Computed values

strontium lanthanum silver selenide SrLaAgSe3 [No. 11]
functional: WC
mh* (harmonic average over directions): 0.473 m_0

AgGaP2S6 [No. 5], isolated sheet, 2 monolayers
functional: rVV10
mh* (harmonic average over directions): 0.869 m_0

cesium mercury gallium selenide CsHg2GaSe4 [No. 23]
functional: MS0
mh* (harmonic average over directions): 1.704 m_0

lanthanum copper oxide LaCuO3 [No. 40]
functional: DFT (r2SCAN)
remark: doubtful: two programs disagree under PBEsol
mh* (harmonic average over directions): 6.116 m_0

Ba2Zn2PSbO [No. 1]
functional: DFT (r2SCAN)
mh* (harmonic average over directions): 0.279 m_0

zinc cadmium mercury sulfide ZnCdHgS3 [No. 9]
functional: DFT (PBEsol)
mh* (harmonic average over directions): 0.255 m_0
G_Hill: 21.28 GPa
Young's modulus E in the Hill approximation: 57.65 GPa
maximum phonon frequency at Γ (simulation cell): 314.5 cm⁻¹
ΔE_mix vs. Cmc21 Cd2HgS3 and Cmc21 Zn2HgS3: 1.375 meV per atom
Hill-averaged Poisson ratio: 0.355

vanadium cadmium bromide V2CdBr6 [No. 12]
functional: r²SCAN+D3(BJ)
remark: not the ground state; doubtful
mh* (harmonic average over directions): 5.195 m_0

K2HSBr [No. 11]
functional: DFT (PBEsol)
mh* (harmonic average over directions): 1.697 m_0
G_Hill: 6.32 GPa
Young's modulus E in the Hill approximation: 16.64 GPa
Hill-averaged Poisson ratio: 0.316
longitudinal acoustic velocity (polycrystalline average): 3.190 km s⁻¹

ReSTe [P-1]
functional: r²SCAN+D3(BJ)
mh* (harmonic average over directions): 0.686 m_0

InGa3Se4 [Cm], sheet, 1 layer
functional: HISS
remark: doubtful
mh* (harmonic average over directions): 4.569 m_0

Cd6S2Se3Te [No. 157]
functional: PBEsol+D3(BJ)
mh* (harmonic average over directions): 0.181 m_0

Cu4ZnCdSi2S4Se4 [No. 1]
functional: DFT (PBEsol)
remark: doubtful: it relaxed to a cell whose proportions differ from the given one's by over 8%
mh* (harmonic average over directions): 0.344 m_0
ΔE_mix vs. C2 Cu2ZnSiS2Se2 and C2 Cu2CdSiS2Se2: 4.416 meV per atom

Hf3Zr2S6Se4 [No. 8]
functional: r²SCAN+D3(BJ)
mh* (harmonic average over directions): 0.655 m_0

magnesium cadmium selenide MgCdSe2 [No. 115]
functional: DFT (LDA)
mh* (harmonic average over directions): 0.292 m_0
ΔE_mix vs. F-43m CdSe and F-43m MgSe: 4.290 meV per atom

Ba2SiTe4 [No. 40]
functional: TASK
remark: doubtful
mh* (harmonic average over directions): 1.313 m_0

strontium calcium copper antimonide Sr3CaCu2Sb2 [No. 115]
functional: hybrid DFT (HSE06)
mh* (harmonic average over directions): 0.088 m_0
ΔE_mix vs. Fm-3m Sr2CuSb and Fm-3m Ca2CuSb: 7.625 meV per atom

BaVAsO6 [P312]
functional: DFT (r2SCAN)
mh* (harmonic average over directions): 2.061 m_0

KBiSSe [No. 160]
functional: rMS-RPBEl
remark: doubtful
mh* (harmonic average over directions): 1.701 m_0

cesium zinc iodide CsZnI3 [No. 12]
functional: MS0
mh* (harmonic average over directions): 0.793 m_0

Ca4Al3GaAs4O4 [No. 8]
functional: DFT (PBEsol)
mh* (harmonic average over directions): 0.281 m_0
ΔE_mix vs. P63mc CaAlAsO and P63mc CaGaAsO: 0.890 meV per atom

Ti2RuNiSb2 [I-42d]
functional: DFT (r2SCAN)
mh* (harmonic average over directions): 0.710 m_0

RbAu2PSe4 [I222]
functional: DFT (PBEsol)
mh* (harmonic average over directions): 0.459 m_0

B7N4P3 [No. 8]
functional: r²SCAN+D3(BJ)
remark: doubtful
mh* (harmonic average over directions): 0.493 m_0

Nb2O5 [Pmmn]
functional: r²SCAN+D3(BJ)
mh* (harmonic average over directions): 2.133 m_0